Mn3TiZrSi(21-30) slab (P6_3mc, No. 186) | r2SCAN meta-GGA | surface energy γ: 2.07 J m⁻²
Ga3FeO6 (C2/c, No. 15) | r2SCAN+rVV10 | bulk modulus B_0: 189 GPa
TiAlSe3 (P2_1/m, No. 11) | r2SCAN+rVV10 (remark: the magnetic order is undecided) | site magnetic moment (max.): 0.81 Bohr magnetons | magnetization: 0.10 T | abs(P(E_F)): 100 % | lowest energy among non-FM spin configurations, referenced to FM: 0.0 meV per magnetic atom
Sc3Si4Bi3 (P2_1/m, No. 11) | r2SCAN+rVV10 | V/N: 22.8 Å3/atom